compound; functional; result
c-[C(CH2CH3)CH2CH2CH2CH2] adsorbed on RuAl(100) with Al termination; rev-vdW-DF2; "shortest C–Al bond length between adsorbate and surface 2.09 angstrom; max. C-C bond length (adsorbate) 1.56 angstrom"
CH2C(CH2)NH2 adsorbed on Al-terminated theta-CuAl2(001); rev-vdW-DF2; "shortest C–Al bond length between adsorbate and surface 2.13 angstrom; adsorbate C–C bond length 1.44 angstrom; d_C–N of the adsorbed species 1.35 angstrom"